First-principles data

- MgCd2HgTe4 (magnesium cadmium mercury telluride) (P-42m), under 4 GPa: HSE06 lowest zone-centre optic mode frequency (negative when imaginary) 14.93 cm^-1
- rhombohedral KNbO3 (R3m): PET-OMAD-S+D3(BJ) (machine-learned potential) lowest zone-centre optic mode frequency (negative when imaginary) 161.1 cm^-1, mean κ_lat (T = 300 K) 9.180 W/m-K, 300 K lattice thermal conductivity (LTC) transverse to the c axis 9.283 W/m-K, κph ∥ c at room temperature 8.976 W/m-K, orientation-averaged phonon thermal conductivity at room temperature for isotopically pure material 9.227 W/m-K [experiment: KNbO3 (orthorhombic, Amm2): thermal conductivity 4 W/(m K)]
- CrB-type VB (Cmcm), +1.2% biaxial strain in the (100) plane: r2SCAN lowest zone-centre optic mode frequency (negative when imaginary) 279.1 cm^-1
- CdZn4Se4Te (Imm2): MACE-MPA-0+D3(BJ) (machine-learned potential) lowest zone-centre optic mode frequency (negative when imaginary) 24.72 cm^-1
- VAu3 (P4/nmm): PBEsol lowest zone-centre optic mode frequency (negative when imaginary) 50.35 cm^-1
- CsRbAgSb (cesium rubidium silver antimonide) (Ama2), +1.5% (001) biaxial strain: r2SCAN lowest zone-centre optic mode frequency (negative when imaginary) 31.67 cm^-1, mean high-frequency relative permittivity 5.995, isotropically averaged refractive index n(λ → ∞) 2.449
- fluorite-type BaF2, +0.8% (110) biaxial strain: PBEsol lowest zone-centre optic mode frequency (negative when imaginary) 174.5 cm^-1, mean κ_lat (T = 300 K) 5.537 W/m-K, orientation-averaged phonon thermal conductivity at room temperature for isotopically pure material 5.548 W/m-K [experiment: unstrained BaF2 (Fm-3m): thermal conductivity 0.109 W/(cm K) (single crystal, 305 K)]
- AgSF6 (Fm-3m): HSE06 lowest zone-centre optic mode frequency (negative when imaginary) 28.26 cm^-1
- L12 TiAl3 (Pm-3m): PBEsol lowest zone-centre optic mode frequency (negative when imaginary) 262.4 cm^-1
- BaYCuSe3 (barium yttrium copper selenide) (Cmcm), -1% (001) biaxial strain: PBEsol lowest zone-centre optic mode frequency (negative when imaginary) 47.96 cm^-1
- CaHfO3 (R-3): r2SCAN+D3(BJ) lowest zone-centre optic mode frequency (negative when imaginary) 125.5 cm^-1, mean high-frequency relative permittivity 3.702, isotropically averaged refractive index n(λ → ∞) 1.924, ne − no -0.106
- NaYSSe (R3m): LDA lowest zone-centre optic mode frequency (negative when imaginary) 132.8 cm^-1
- CNH6F (R3m), +1% (0001) biaxial strain: PBEsol+D3(BJ) lowest zone-centre optic mode frequency (negative when imaginary) 143.6 cm^-1
- Ta-Au compound TaAu4 (I4/m): r2SCAN lowest zone-centre optic mode frequency (negative when imaginary) 75.62 cm^-1
- Cr-Au compound CrAu5 (P4/mmm): r2SCAN (remark: not the ground state) lowest zone-centre optic mode frequency (negative when imaginary) 38.70 cm^-1
- Zr2S2SeTe (P3m1), +1.5% biaxial strain in the (0001) plane: rVV10 lowest zone-centre optic mode frequency (negative when imaginary) 25.88 cm^-1